crystal, symmetry, theory, result
orthorhombic Ru3TiO8, Immm, r2SCAN, 1D u_rms(Ti) at 0 K 0.043 Å; 1D u_rms(Ru) at 0 K 0.029 Å; 1D u_rms(O) at 0 K 0.052 Å
NaSn2Cl5, Pnnm, r2SCAN+rVV10, 1D u_rms(Na) at 0 K 0.078 Å; 1D u_rms(Sn) at 0 K 0.048 Å; 1D u_rms(Cl) at 0 K 0.066 Å
GaAl3N4, Cm, r2SCAN, 1D u_rms(Ga) at 0 K 0.034 Å; 1D u_rms(Al) at 0 K 0.042 Å; 1D u_rms(N) at 0 K 0.048 Å
monazite-type CaSO4, P21/c, r2SCAN, 1D u_rms(Ca) at 0 K 0.051 Å; 1D u_rms(S) at 0 K 0.041 Å; 1D u_rms(O) at 0 K 0.062 Å
tetragonal Fe3B, I-4, r2SCAN, 1D u_rms(Fe) at 0 K 0.039 Å; 1D u_rms(B) at 0 K 0.061 Å
SmAsO4, I41/amd, r2SCAN, 1D u_rms(Sm) at 0 K 0.031 Å; 1D u_rms(As) at 0 K 0.034 Å; 1D u_rms(O) at 0 K 0.059 Å
orthorhombic VGdO3, -, r2SCAN+U, 1D u_rms(Gd) at 0 K 0.031 Å; 1D u_rms(V) at 0 K 0.036 Å; 1D u_rms(O) at 0 K 0.054 Å
hexagonal Ru3Mo, P63/mmc, r2SCAN, 1D u_rms(Mo) at 0 K 0.033 Å; 1D u_rms(Ru) at 0 K 0.031 Å
orthorhombic MnTaP, Pnma, r2SCAN, 1D u_rms(Ta) at 0 K 0.028 Å; 1D u_rms(Mn) at 0 K 0.038 Å; 1D u_rms(P) at 0 K 0.042 Å
rhombohedral TmRbO2, R-3m, r2SCAN, 1D u_rms(Rb) at 0 K 0.046 Å; 1D u_rms(Tm) at 0 K 0.029 Å; 1D u_rms(O) at 0 K 0.056 Å
trigonal WAl2O6, P-31m, r2SCAN, 1D u_rms(Al) at 0 K 0.042 Å; 1D u_rms(W) at 0 K 0.023 Å; 1D u_rms(O) at 0 K 0.048 Å
monoclinic Mn4Sr7O15, P21/c, r2SCAN+U, 1D u_rms(Sr) at 0 K 0.040 Å; 1D u_rms(Mn) at 0 K 0.035 Å; 1D u_rms(O) at 0 K 0.058 Å
Cd2TeS, I-42d, r2SCAN+rVV10, 1D u_rms(Cd) at 0 K 0.048 Å; 1D u_rms(Te) at 0 K 0.042 Å; 1D u_rms(S) at 0 K 0.054 Å
trigonal Zr2HfSe6, P-3m1, r2SCAN+rVV10, 1D u_rms(Hf) at 0 K 0.034 Å; 1D u_rms(Zr) at 0 K 0.041 Å; 1D u_rms(Se) at 0 K 0.040 Å
trigonal CrZnAgF6, P-31c, r2SCAN+U, 1D u_rms(Ag) at 0 K 0.047 Å; 1D u_rms(Zn) at 0 K 0.047 Å; 1D u_rms(Cr) at 0 K 0.043 Å; 1D u_rms(F) at 0 K 0.067 Å
orthorhombic AlScBa2Te5, Cmc21, r2SCAN+rVV10, 1D u_rms(Ba) at 0 K 0.043 Å; 1D u_rms(Sc) at 0 K 0.051 Å; 1D u_rms(Al) at 0 K 0.056 Å; 1D u_rms(Te) at 0 K 0.042 Å
orthorhombic Pb3O4, Pbam, r2SCAN, 1D u_rms(Pb) at 0 K 0.035 Å; 1D u_rms(O) at 0 K 0.060 Å
CaAlSiN3, P21, r2SCAN, 1D u_rms(Ca) at 0 K 0.047 Å; 1D u_rms(Al) at 0 K 0.042 Å; 1D u_rms(Si) at 0 K 0.039 Å; 1D u_rms(N) at 0 K 0.052 Å
monoclinic NaP2, C2/m, r2SCAN, 1D u_rms(Na) at 0 K 0.078 Å; 1D u_rms(P) at 0 K 0.055 Å
hexagonal BaMnCO3F2, P63/m, r2SCAN+U, 1D u_rms(Ba) at 0 K 0.040 Å; 1D u_rms(Mn) at 0 K 0.047 Å; 1D u_rms(C) at 0 K 0.053 Å; 1D u_rms(O) at 0 K 0.064 Å; 1D u_rms(F) at 0 K 0.071 Å
tetragonal SrHCl, P4/nmm, r2SCAN, 1D u_rms(Sr) at 0 K 0.043 Å; 1D u_rms(H) at 0 K 0.140 Å; 1D u_rms(Cl) at 0 K 0.059 Å
orthorhombic ScBiO3, Pnma, r2SCAN, 1D u_rms(Bi) at 0 K 0.033 Å; 1D u_rms(Sc) at 0 K 0.041 Å; 1D u_rms(O) at 0 K 0.060 Å
orthorhombic CoTiP, Pnma, r2SCAN, 1D u_rms(Ti) at 0 K 0.038 Å; 1D u_rms(Co) at 0 K 0.036 Å; 1D u_rms(P) at 0 K 0.041 Å
YCu3S3, R-3, r2SCAN, 1D u_rms(Y) at 0 K 0.039 Å; 1D u_rms(Cu) at 0 K 0.054 Å; 1D u_rms(S) at 0 K 0.049 Å
orthorhombic Ni2MgO3, Immm, r2SCAN+U, 1D u_rms(Mg) at 0 K 0.047 Å; 1D u_rms(Ni) at 0 K 0.037 Å; 1D u_rms(O) at 0 K 0.051 Å
orthorhombic Pd3Nb2Se8, Pbam, r2SCAN, 1D u_rms(Pd) at 0 K 0.038 Å; 1D u_rms(Nb) at 0 K 0.035 Å; 1D u_rms(Se) at 0 K 0.041 Å
rhombohedral BaCaSe2O8, R-3, r2SCAN, 1D u_rms(Ba) at 0 K 0.042 Å; 1D u_rms(Ca) at 0 K 0.051 Å; 1D u_rms(Se) at 0 K 0.039 Å; 1D u_rms(O) at 0 K 0.067 Å
orthorhombic Ga2SrS4, Cccm, r2SCAN, 1D u_rms(Sr) at 0 K 0.047 Å; 1D u_rms(Ga) at 0 K 0.044 Å; 1D u_rms(S) at 0 K 0.053 Å
α-KHF2, I4/mcm, r2SCAN, 1D u_rms(K) at 0 K 0.062 Å; 1D u_rms(H) at 0 K 0.126 Å; 1D u_rms(F) at 0 K 0.076 Å
YFe2Si2, I4/mmm, r2SCAN, 1D u_rms(Y) at 0 K 0.036 Å; 1D u_rms(Fe) at 0 K 0.042 Å; 1D u_rms(Si) at 0 K 0.047 Å
rhombohedral Al6C3N2, R-3m, r2SCAN, 1D u_rms(Al) at 0 K 0.044 Å; 1D u_rms(C) at 0 K 0.050 Å; 1D u_rms(N) at 0 K 0.051 Å
monoclinic RuY2O6, P21/c, r2SCAN, 1D u_rms(Y) at 0 K 0.039 Å; 1D u_rms(Ru) at 0 K 0.033 Å; 1D u_rms(O) at 0 K 0.057 Å